Computed values

| Crystal | System | Theory | Remark | Result |
|---|---|---|---|---|
| substitutional Cl at the O site in amorphous InGaZnO$_{4}$ quenched at 3 K/ps | O site with d(O–Zn) = 1.98 Å and d(O–In) = 2.15, 2.17, 2.19 Å in the defect-free cell, ε$_{F}$ at CBM, μ = ½E(Cl$_{2}$) and ½E(O$_{2}$) | HSE06 | a learned potential made the glass; not checked against measurements; one site in one model; includes a lasting rearrangement of the glass | formation energy (charge -1) 3.99 eV |
| MoCl adsorbed on the Mo(110) surface precovered with 10.7 × 10^14 O atoms/cm² | slab area 1.12 × 10⁻¹⁴ cm² per cell | RPBE//rev-vdW-DF2 | the same calculation in rev-vdW-DF2 missed its lab check on clean surfaces; the layer rearranges into a higher form than its reference, and a lower one may exist; the layer has a lower arrangement that the search missed | formation energy (against Mo(s), HCl(g) and H2(g)) 0.42 eV; change in adsorption energy from the clean surface (positive if weaker) 0.87 eV |
| Ta(CH3C(CH2)(CH3)N)(N(CH3)2)3 adsorbed on Si-terminated TaSi2(10-12) | - | optB88-vdW//rev-vdW-DF2 | the same calculation in rev-vdW-DF2 missed its lab check | formation energy (against Ta(s), CH4(g), NH3(g) and H2(g)) 5.07 eV |
| CCHCHCHCCHO* on Ir(211) | - | RPBE//rev-vdW-DF2 | the same calculation in rev-vdW-DF2 missed its lab check | formation energy (against CH4(g), H2O(g) and H2(g)) 8.05 eV |